Simulation summary

compound; system; functional; remark; distance from the film's outermost cations to the electrode's first plane [Å]; buckling of the electrode's first plane [Å]; Bader charge of the nearer half of the electrode [e/nm²]; mean Bader charge of the film's outermost N [e]; greatest height of the film's N beyond its outermost cations [Å]
a shorted capacitor of wurtzite Al0.67Sc0.33N (0001) between Mo(110) electrodes; 8 cation planes thick, ordered alloy with zigzag chains of the rarer cation, bcc Mo strained to fit the film, single domain, with Si in place of all the outermost cations at its top interface, polarized toward the top interface, at the interface that the polarization points toward; r2SCAN+rVV10; "not checked against measurements; the film reconstructed here"; 2.22; 0.24; 1.15; -2.24; -0.49